We ran r²SCAN+rVV10 on a freestanding HfO₂ membrane with (111) faces and 10 cation layers, derived from the polar oIII polymorph (Pca2_1) (polar along c, added OH⁻/H⁺ ion pairs at 1 per 45 Å² cell, anion on the positive face and cation on the negative) (remark: not checked against measurements) and found that its surface stress σ_s parallel to the 7.11 Å side of the cell (+ tensile, − compressive) is 5.73 N/m, its surface stress τ transverse to the 7.11 Å unit-cell edge (τ > 0 tensile) is 3.12 N/m and its abs. shear surface stress (along the 7.11 Å cell axis) is 0.08 N/m.